formula	symmetry	method	result
Ag4HfTe4	I-42m, #121	r²SCAN+rVV10	rms displacement along one axis at 0 K (Ag) 0.052 Å; rms displacement along one axis at 0 K (Hf) 0.033 Å; rms displacement along one axis at 0 K (Te) 0.043 Å
BaSrMgAs2	Cmc21, #36	r²SCAN+rVV10	rms displacement along one axis at 298 K (Ba) 0.105 Å; rms displacement along one axis at 298 K (Sr) 0.109 Å; rms displacement along one axis at 298 K (Mg) 0.109 Å; rms displacement along one axis at 298 K (As) 0.099 Å